Calculated properties

Q: What does r2SCAN give for VB₂AsO₈ (P4̄, tetragonal)?
A: The formation energy is -2.14 eV/atom.